[collision-limit rate theory on ωB97M-V//ωB97X-D3(BJ)] ligand-exchange pathway from NiCl2 + In(CH3)3 to Ni(CH3)Cl + In(CH3)2Cl in the gas phase (remark: not checked against measurements; no saddle was found, and the real rate may be far lower; the pair may be trapped as a complex): log10 of an upper bound on the rate constant in cm³ molecule⁻¹ s⁻¹ (100 °C, high-pressure limit) = -9.6, log10 of an upper bound on the rate constant in cm³ molecule⁻¹ s⁻¹ (200 °C, high-pressure limit) = -9.6, log10 of an upper bound on the rate constant in cm³ molecule⁻¹ s⁻¹ (300 °C, high-pressure limit) = -9.5, log10 of an upper bound on the rate constant in cm³ molecule⁻¹ s⁻¹ (400 °C, high-pressure limit) = -9.5